Computed values

| Formula | Space group | System | Theory | Remark | Conduction band minimum below the vacuum level [eV] |
|---|---|---|---|---|---|
| 1T-HfSe2 | - | two-dimensional (2D) nanosheet, 4 monolayers | GGA-PBE | - | 5.1 |
| HfSn2S5Se | Cm | two-dimensional (2D) nanosheet, thickness 1 layer | HSE06@PBE | doubtful | 5.3 |
| SnGeO4 | Cmmm | (010) slab, slab thickness = 13.1 Å | BLYP | - | 6.3 |
| NaGeN | P63mc | (11-20) slab, slab thickness = 7.8 Å | PBE+D3 | - | 2.0 |